Q: What does r2SCAN+rVV10 give for the band of the bend of OH bonded to Si (mixed with the bend of CH bonded to two C and Hf; Si-O stretch of OH bonded to Si; the lower in wavenumber of 2 such; one mode per cell) at the reacting site before the step O-Hf(C5H5)2Cl* + H2O → O-Hf(C5H5)2(OH)* + HCl (earlier: HfCp2Cl2 binds at O-H and loses Cl as HCl) on α-cristobalite SiO2(101) surface with 4.9 single silanol groups per nm² (simulation cell of 1.6 nm²) (remark: such values missed their lab check in r2SCAN+rVV10)?
A: The harmonic wavenumber is 883 cm⁻¹.